Compound; Symmetry; Functional; Plasma frequency [eV]; Rms Fermi velocity [×10⁵ m/s]; Resistivity times mean free path [×10⁻¹⁶ Ω m²]; Lowest plasma frequency [eV]; Highest plasma frequency [eV]; Resistivity times mean free path along best axis [×10⁻¹⁶ Ω m²]
Mn4P4Ta5; I4/m; DFT-r2SCAN; 2.08; 2.10; 26.2; 1.87; 2.44; 20.2
GeRuSiY2; C2/m; DFT-r2SCAN; 2.13; 2.74; 32.3; 1.75; 2.41; 25.2